Task: estimate the r2SCAN+rVV10 result for LaNiSn2 (Cmcm).
Answer: volume 23.2 Å³/atom

Task: estimate the r²SCAN result for the silver interstitial in Ti3SnO8 (P2, #3) (remark: with one Ti atom pushed out of its site).
Answer: binding energy of one added Ag atom -3.72 eV and volume that one added Ag atom takes up 22.8 Å³

Q: What does DD-r2SCANH with spin-orbit coupling give for thortveitite-type In2Si2O7?
A: The calculated band gap is 6.38 eV.

Task: estimate the r²SCAN result for La8Hf15Ir16Pt (P-4m2, #115).
Answer: magnetic moment 0.00 μB/atom

Task: estimate the r²SCAN result for the (01-12) facet of CoNiSb2 (P-3m1, #164).
Answer: work function 4.75 eV

Task: estimate the r²SCAN result for TlLaP2S6 (P21/c, #14).
Answer: volume 24.9 Å³/atom

Q: What does r²SCAN give for ZrNb2C3 (Immm, #71)?
A: The shear modulus is 201 GPa and the Young's modulus is 489 GPa.

Task: estimate the r2SCAN+rVV10 result for Li2InAlTe4 (C2, #5).
Answer: density 4.43 g/cm³, energy above competing phases 3 meV/atom and cohesive energy 3.23 eV/atom